Computed values

At the optB88-vdW//rev-vdW-DF2 level, CH2NC(CH3)NC* dissociation to CHNC(CH3)NC* + H* on the CoSi(100) surface exposing both Co and Si (remark: not checked against measurements) shows a reaction energy for separately adsorbed reactants and products of 0.43 eV. According to LC-ωPBE-D3(BJ)/SMD//B3LYP-D4, aqueous-phase Si–Ge bond scission by HF + H3O⁺ in the SiGe model cluster SiH2(GeH3)-GeH3 (3 further explicit waters, etchant at 1 mol/L, its parts already together, direct path with no adduct) (remark: this method missed its lab check; the change with temperature is unreliable; ωB97M-V's barriers for Ge and SiGe are far above those from measured etch rates) has a common logarithm of the transition-state theory (TST) rate per bond per second with 1 molar pre-associated etchant at 80 °C of -9.4. According to r2SCAN-D4//ωB97X-D3(BJ), the gas-phase dissociative electron attachment e⁻ + Mo(NtBu)2(NH2) → Mo(NtBu)(NH2)⁻ + NtBu (remark: not checked against measurements) has a thermochemical reaction threshold ΔE(0 K) of 4.18 eV. At the rev-vdW-DF2//r2SCAN+rVV10 level, In(NMe2)3 adsorbed on bare β-Ga2O3(010) (coverage 0.73 per nm², intact) (remark: not checked against measurements; counts from the monomer, though the vapour can be largely dimers; the surface is metastable, as it has a lower form) shows an adsorbate binding energy E_b (more negative = stronger binding) of -5.23 eV. According to ωB97M-V//ωB97X-D3(BJ), the Cr(OH)⁺ + OH⁻ channel in the electron-impact ion-pair dissociation of gas-phase Cr(OH)2 (remark: not checked against measurements) has a thermochemical reaction threshold ΔE(0 K) of 9.89 eV. According to r2SCAN + Landauer transport, the fault into which the 1/2[1 -1 1] APB on (1 1 0) relaxes in CsCl-type RhAl (final fault vector about [0.7 -0.7 0.5]) (remark: this method missed its lab check on pure metals' clean boundaries; it slid to another displacement vector as it relaxed) has a Sharvin-corrected specific resistance of 3.43 fΩ m², an average probability of electron reflection of 58.6 % and a ballistic Landauer conductance per unit area of 0.1708 ×10¹⁵ S/m². At the r2SCAN molecular dynamics level, the recoil ejection of N from the surface of clean GaN(10-10) surface (kick 50° from the outward normal at a random open azimuth to the N atom, which has 3 N-Ga bonds to the surface and is outermost, 0.99 nm² cell at 0 K, one trajectory after a recoil of 8.592 eV) shows a change in potential energy ΔU at t = 7.93 fs of 2.45 eV, a change in potential energy ΔU at t = 15.35 fs of 4.39 eV, a change in potential energy ΔU at t = 25.76 fs of 5.63 eV, a change in potential energy ΔU at t = 36.53 fs of 6.02 eV, a change in potential energy ΔU at t = 52 fs of 6.25 eV and a change in potential energy ΔU at t = 69.11 fs of 6.48 eV. At the GGA-PBEsol level, the polar Pca2₁ phase of ZrO2 with 3.12 cat.% Ce (stress-free, one quasi-random Zr31CeO64 cell) shows a unit-cell parameter a of 5.265 Å, a b-axis lattice constant of 5.064 Å and a c of 5.084 Å.